compound  space group  system  theory  remark  result
BCoFe  Ima2, No. 46  +0.75% biaxial strain in the (001) plane  PET-OMat-S (machine-learned potential)  -  cell volume per atom 9 Å3/atom
LiO4ScZn2  P4/mmm, No. 123  -  TPSS  doubtful: it includes the strain energy of another functional's geometry  enthalpy of formation -1.8 eV atom⁻¹
Cr6GaPb  Pm-3, No. 200  -  PET-OMat-S (machine-learned potential)  -  cell volume per atom 13 Å3/atom
Cu2Nb4O11  C2/m, No. 12  -  SevenNet-0+D3(BJ) (machine-learned potential)  -  isotropic shear modulus μ (Hill approximation) 13.94 GPa; modulus of elasticity (Hill average) 39.40 GPa; νH 0.413; vL (polycrystal) 4.492 km s⁻¹; isotropic aggregate VS 1.727 km s⁻¹; θD from the mean sound velocity 241.4 K
As2FePdSe2  P2_1, No. 4  at 7.5 GPa  PET-OMAD-S (machine-learned potential)  -  cell volume per atom 16 Å3/atom
Cd4Mg4S5Se3  R3m, No. 160  on the lattice of Mg4Zn4S5Se3  DFT (PBEsol)  -  me* 0.20 m_0
Co4MnNi3  P-4m2, No. 115  +1% uniaxial strain along [001]  MACE-MPA-0 (machine-learned potential)  -  strain-induced change in total energy 0.624 meV/atom; uniaxial stress σ (positive in tension) 1.819 GPa
Hf2LaO7Y  Imma, No. 74  -  DFT (PBEsol)  -  calculated band gap Eg 3.7 eV
CaCuMgS3  P-62c, No. 190  -  DFT (PBEsol)  doubtful  near-Fermi-level density of states (DOS, window half-width ≈ 0.4 eV) 0.479 states/eV per atom
MoNbScV  Pm, No. 6  +2.25% uniaxial strain along [100]  DFT (PBE)  -  near-Fermi-level density of states (DOS, window half-width ≈ 0.2 eV) 1.316 states/eV per atom; average band velocity magnitude at EF 2.752 10⁵ m/s; strain-induced change in total energy 2.089 meV/atom; uniaxial stress σ (positive in tension) 1.437 GPa
Co3Ni2Si10  C2/m  -4.5% biaxial strain in the (001) plane  GFN1-xTB (tight binding)  -  cell volume per atom 14 Å3/atom
AgCuIn2  P4mm  -  rev-vdW-DF2  -  lattice parameter a 3.216 Å; cell parameter along the c axis 7.720 Å; volumetric mass density 8.342 g/cm^3; average nearest-neighbor distance 2.808 Å
HfSe8Ti2Zr  Pm, No. 6  -  MACE-MPA-0 (machine-learned potential)  -  cell volume per atom 22 Å3/atom
Ga2N4ScY  R-3m, No. 166  -  PET-MAD-S 1.6 (machine-learned potential)  -  isotropic shear modulus μ (Hill approximation) 106.0 GPa; modulus of elasticity (Hill average) 270.9 GPa; elastic stiffness coefficient c11 375.1 GPa; elastic stiffness coefficient c12 143.8 GPa; elastic stiffness coefficient c13 90.50 GPa; elastic stiffness coefficient c33 426.3 GPa
CoFe2Ni  P4mm, No. 99  -  PET-OMat-S (machine-learned potential)  -  lowest zone-centre optic mode frequency (negative when imaginary) 118.6 cm⁻¹
AlIn2N2Sb  P3m1, No. 156  -  PET-MAD-S 1.6 (machine-learned potential)  -  enthalpy of formation -0.4 eV atom⁻¹
rock salt magnesium sulfide  -  +0.75% biaxial strain in the (111) plane  GW (G0W0 from PBE)  -  calculated band gap Eg 4.2 eV
In3Sb  Pmm2, No. 25  -  DFT (PBEsol)  -  volumetric mass density 7.403 g/cm^3; average nearest-neighbor distance 3.181 Å; lattice parameter a 3.181 Å; unit-cell parameter b 5.350 Å; cell parameter along the c axis 6.145 Å; ⟨d⟩ from the In site to its 12 NNs 3.342 Å
ordered Ga0.75Al0.25N  Pm, No. 6  -  DFT (PBEsol)  -  harmonic mean of the directional hole effective masses 0.572 m_0
YHF2  P4/mmm  -  SevenNet-0 (machine-learned potential)  without LO-TO splitting  top zone-centre optical mode 1830 cm⁻¹
BiRuO3  R3c  -  SevenNet-0 (machine-learned potential)  doubtful: it relaxed to a cell whose proportions differ from the given one's by over 8%  compression modulus 116 GPa
InCrO3  Pna21  spins alternating (010) planes  DFT (PBE)  -  volumetric mass density 6.632 g/cm^3; average nearest-neighbor distance 2.030 Å
ordered Sn0.375Ge0.625  P3m1, No. 156  at 1 GPa  DFT (PBE)  without LO-TO splitting  top zone-centre optical mode 265 cm⁻¹
PbSrGe2O6  P4/mmm  on the lattice of BaSrGe2O6  WC  -  calculated band gap Eg 0.0 eV
AsLi2O6Ta  R3, No. 146  +1.2% biaxial strain in the (0001) plane  DFT (PBE)  -  cell volume per atom 10 Å3/atom
Co6Zr7  R-3m, No. 166  on the lattice of Nb7Co6  DFT (PBEsol)  -  calculated band gap Eg 0.0 eV
ordered Hf0.25Zr0.75O2  Amm2, No. 38  +3.6% shear strain between [001] and [010]  DFT (PBEsol)  -  strain-induced change in total energy 1.455 meV/atom; shear stress τ 1.144 GPa
WS3  Pm-3m  -  DFT (PBE)  -  near-Fermi-level density of states (DOS, window half-width ≈ 0.2 eV) 0.649 states/eV per atom; average band velocity magnitude at EF 5.117 10⁵ m/s
S2SeTe2Zn5  I-4m2, No. 119  -  PET-OMAD-S (machine-learned potential)  -  compression modulus 61 GPa
HfVO4  Cmmm  at 4 GPa  DFT (PBEsol)  -  near-Fermi-level density of states (DOS, window half-width ≈ 0.2 eV) 0.570 states/eV per atom; spin polarization near the Fermi level 99.99 %; highest spin moment of any atom 1.010 μB
ordered In0.5Al0.5N  P3m1, No. 156  +2% biaxial strain in the (11-20) plane  PET-OMat-S (machine-learned potential)  -  strain-induced change in total energy 10.03 meV/atom; average in-plane stress (tensile positive) 5.973 GPa
Al2NP  P3m1, No. 156  -  DFT (PBEsol)  without LO-TO splitting  top zone-centre optical mode 643 cm⁻¹